Crystal & Symmetry & Functional & Result & experiment \\
\hline
tetragonal Au$_5$AgSi & P4/mmm, no. 123 & r2SCAN & atomic volume 18 Å3/atom & - \\
orthorhombic Ag$_2$S & Cmcm, no. 63 & HSEsol & calculated electronic band gap 2.1 eV & Ag2S (α, monoclinic): band gap = 1.0 eV (298 K, approximate value) \\